Task: estimate the the study of a defect in HSE06 (with r²SCAN's lattice and size correction) result for a H interstitial (H_{i}) in CeHf3O8 (space group #2).
Answer: HSE06 depth of the defect's deepest level from the nearer band edge 0.76 eV, interstitial H donor level below the CBM (HSE06) 0.76 eV and HSE06 formation energy of H_i⁺ at the VBM (H2 gas reference) -2.03 eV

Q: What does a hydrogen-like model (on r²SCAN+rVV10's band mass) give for F on S's site in Mg4Sc5In3S16 (space group P1) (remark: a hydrogen-like estimate)?
A: The HSE06 depth of the defect's deepest level from the nearer band edge is 0.03 eV and the HSE06 depth of the F donor level below the CBM is 0.03 eV.

Task: estimate the the study of a defect in HSE06 (with r²SCAN's lattice and size correction) result for a H interstitial (H_{i}) in β′-molybdenum(VI) oxide (space group #14).
Answer: HSE06 depth of the defect's deepest level from the nearer band edge 0.02 eV, interstitial H donor level below the CBM (HSE06) 0.02 eV and HSE06 formation energy of H_i⁺ at the VBM (H2 gas reference) -2.57 eV

Task: estimate the a hydrogen-like model (on r²SCAN's band mass) result for Al on the Zn site (Al_{Zn}) in Zn2Sn2As3N (space group #5) (remark: a hydrogen-like estimate).
Answer: HSE06 depth of the defect's deepest level from the nearer band edge 0.00 eV and HSE06 depth of the Al donor level below the CBM 0.00 eV

Q: What does a hydrogen-like model (on r²SCAN's band mass) give for F on O's site in Rb3AlO3 (space group P21/c) (remark: a hydrogen-like estimate)?
A: The HSE06 depth of the defect's deepest level from the nearer band edge is 0.08 eV and the E_C − E_D of the dopant (HSE06) is 0.08 eV.

Task: estimate the a hydrogen-like model (on r²SCAN+rVV10's band mass) result for Zr on the As site (Zr_{As}) in InAsTe3 (space group #11) (remark: a hydrogen-like estimate).
Answer: HSE06 depth of the defect's deepest level from the nearer band edge 0.00 eV and HSE06 depth of the Zr donor level below the CBM 0.00 eV

Q: What does a hydrogen-like model (on r²SCAN+rVV10's band mass) give for F on the O site (F_{O}) in ordered Sr0.5Ca0.5HfO3 (space group #11) (remark: a hydrogen-like estimate)?
A: The HSE06 depth of the defect's deepest level from the nearer band edge is 0.01 eV and the E_C − E_D of the dopant (HSE06) is 0.01 eV.

Task: estimate the a hydrogen-like model (on r²SCAN's band mass) result for F on the O site (F_{O}) in Zn3Be4O7 (space group #173) (remark: a hydrogen-like estimate).
Answer: HSE06 depth of the defect's deepest level from the nearer band edge 0.08 eV and E_C − E_D of the dopant (HSE06) 0.08 eV